With r2SCAN, we obtain for zinc indium selenide (ZnIn<sub>2</sub>Se<sub>4</sub>) (space group P-42m) an elastic stiffness constant C<sub>44</sub> of 30.73 GPa, a ν<sub>VRH</sub> of 0.274, a longitudinal wave speed c<sub>L</sub> in a polycrystal of 3.608 km s⁻¹, a shear sound speed (polycrystalline) of 2.012 km s⁻¹ and an elastic Debye temperature θ<sub>D</sub> of 221.6 K.

Calculations on a neutral Cs vacancy in CsTe2O6 (space group Fd-3m) (36-atom cell, from the pure elements) with r2SCAN yield a formation energy of 3.92 eV.

Calculations on the (11-20) C40 titanium disilicide surface (space group P6<sub>2</sub>22) (8.6 Å film) with r2SCAN yield an E<sub>vac</sub> − E<sub>F</sub> of 4.07 eV. Measurements on TiSi2 (Fddd) find a work function of 3.95 eV.

With PBEsol, we obtain for Ta6W5Al (space group Immm) a compression modulus of 245 GPa.

With EAM (force field), we obtain for the (100) surface of Au2Ag (space group Cmcm) (10.2 Å film) a surface energy γ of 1.02 J m-2.

Calculations on a (110) film of Ti6C5 (about 9 Å thick, with Zr for the outermost Ti) with HISS yield an E<sub>vac</sub> − E<sub>F</sub> of 2.23 eV.

Calculations on InSr<sub>2</sub> (space group I4/mmm) with PBEsol yield a density of electronic states g(E) within roughly 0.4 eV on either side of the Fermi level of 0.755 states/eV per atom.

With vdW-DF-cx, we obtain for the (010) RuTi<sub>2</sub> surface (space group Cmcm) (6.6 Å film) (remark: doubtful: it includes the strain energy of another functional's geometry) a surface energy γ of 2.76 J m-2.

With HISS, we obtain for the (11-20) CGaTi<sub>6</sub> surface (space group R-3) (3.9 Å film) a density of electronic states g(E) within roughly 0.2 eV on either side of the Fermi level of 0.660 states/eV per atom.

Calculations on a neutral missing Al atom (next to 8 Al, 2 Cu and 2 Ti) in AgAl<sub>9</sub>CuTi (space group P4mm) (24-atom cell, from the pure elements) with mBEEF (remark: doubtful: it includes the strain energy of another functional's geometry) yield a formation energy of 1.23 eV.

With r2SCAN+rVV10, we obtain for a neutral N vacancy (next to 4 In) in In4Al2N5As (space group Cm) (36-atom cell) a density of electronic states g(E) within roughly 0.4 eV on either side of the Fermi level of 0.149 states/eV per atom.

Calculations on P substituting for Se (site 2 of 3) in Re2SSe3 (space group P-1) (1 in 18) with HSE06+D3(BJ) yield a calculated widest DOS gap near the Fermi level E<sub>F</sub> of 0.959 eV, a calculated E<sub>LUMO</sub> − E<sub>HOMO</sub> of 0.959 eV, a total spin magnetic moment of the cell of 1 μB and a highest spin moment of any atom of 0.394 μB.

Calculations on a neutral Al vacancy (11-fold site) in Cu9Al4 (space group P-43m) (52-atom cell) with LDA yield a density of electronic states g(E) within roughly 0.4 eV on either side of the Fermi level of 0.229 states/eV per atom.

Calculations on the (010) surface of Zr2ZnAl (space group Amm2) (5.0 Å film) with BEEF-vdW yield an E<sub>vac</sub> − E<sub>F</sub> of 3.52 eV.

With PBEsol, we obtain for the (110) facet of potassium hexafluoronickelate (K<sub>2</sub>NiF<sub>6</sub>) (space group Fm-3m) (5.7 Å film) a CBM depth below vacuum of 6.05 eV.

Calculations on the (010) O<sub>5</sub>TiW surface (space group Cm) (9.4 Å film) with r2SCAN yield an E<sub>vac</sub> − E<sub>VBM</sub> of 6.81 eV.

Calculations on Sb substituting for Te (site 1 of 2) in Pt<sub>5</sub>S<sub>2</sub>Se<sub>6</sub>Te<sub>2</sub> (space group P1) (1 in 4) with rVV10 yield a density of electronic states g(E) within roughly 0.4 eV on either side of the Fermi level of 0.300 states/eV per atom.

Calculations on Ge<sub>3</sub>PbSTe<sub>3</sub> (space group Cm) with PET-OMat-S (machine-learned potential) yield an average volume per atom of 28.7 Å^3/atom.

With HSEsol, we obtain for Ta16Ru2C9 (space group R3m) (far pair) (remark: doubtful: it includes the strain energy of another functional's geometry) a pair interaction energy (negative = attractive) of 0.078 eV.

Calculations on the (10-10) surface of SrAu6Si (space group R-3m) (9.7 Å film) with r2SCAN yield a surface energy γ of 0.63 J m-2.

Calculations on neutral Ca on the Mg site (next to 2 Ca, 3 In and 5 Mg) in Ca<sub>3</sub>In<sub>4</sub>Mg<sub>7</sub> (space group P-1) (28-atom cell) with vdW-DF yield a density of electronic states g(E) within roughly 0.4 eV on either side of the Fermi level of 0.504 states/eV per atom.

Calculations on Be substituting for Ga in gallium(III) nitride (GaN) (1 in 18) with PBEsol yield a substitution energy E<sub>sub</sub> of 1.04 eV.

Calculations on MnNiS<sub>3</sub>Se (space group Cm) with GAM (remark: doubtful: it includes the strain energy of another functional's geometry) yield a ΔH<sub>f</sub> of 0.05 eV per atom.

Calculations on Ca<sub>2</sub>N<sub>3</sub>Nb (space group Cmc2<sub>1</sub>) with PBEsol yield an arithmetic mean of the Voigt and Reuss shear moduli of 39.01 GPa, a Young's modulus (Voigt–Reuss–Hill average) of 102.8 GPa and a ν<sub>VRH</sub> of 0.317.